Simulation summary

PBEsol run on ordered W₀.₅Mo₀.₅SSe, 2D sheet, both in-plane lattice constants changed by +2.25% finished: IP = 5.5 eV
HSE06@PBE run on indium aluminum gallium selenide (In₃Al₂GaSe₆), 2D sheet, uniaxial strain of +0.75% parallel to the shortest primitive vector (remark: doubtful) finished: IP = 6.6 eV
HSE06 run on SnSb₂Se₂Te₂, 2D sheet (remark: doubtful) finished: IP = 4.8 eV
PBE run on tin cadmium oxide (SnCdO₂), 2D sheet (remark: doubtful) finished: IP = 3.7 eV
LAK run on ordered In₀.₅Ga₀.₅Se, 2D sheet, both in-plane lattice constants changed by +2.25% (remark: doubtful) finished: IP = 6.1 eV
r2SCAN run on magnesium iodide, 2D sheet finished: IP = 6.7 eV
LDA run on BiAs₃Se₂Te₄, 2D sheet, at the lattice parameters of BiSb₃Se₂Te₄ (remark: doubtful) finished: IP = 5.6 eV
PBEsol run on tin zinc selenide (SnZnSe₂), 2D sheet (remark: doubtful) finished: IP = 6.2 eV
HSE06@PBE run on ordered Hf₀.₅Zr₀.₅Se₂, 2D sheet, both in-plane lattice constants changed by +1% finished: IP = 6.1 eV
BLYP run on PbPtSe4, sheet finished: IP = 5.1 eV
PBEsol run on platinum diselenide, 2D sheet, uniaxial ΔL/L0 = -2.4% along the in-plane direction orthogonal to a shortest lattice vector finished: IP = 5.5 eV
PBEsol+SOC run on GST124, 2D sheet, uniaxial strain of +2% parallel to the shortest primitive vector finished: IP = 5.0 eV
PBE run on lead selenide, 2D sheet (remark: doubtful) finished: IP = 6.4 eV
LAK run on gallium(II) sulfide, 2D sheet finished: IP = 6.6 eV
PBEsol run on In6TeS5, sheet, +0.75% uniaxial strain along a shortest lattice vector (remark: doubtful) finished: IP = 6.3 eV
HSEsol run on BiSbSTe2, sheet finished: IP = 5.5 eV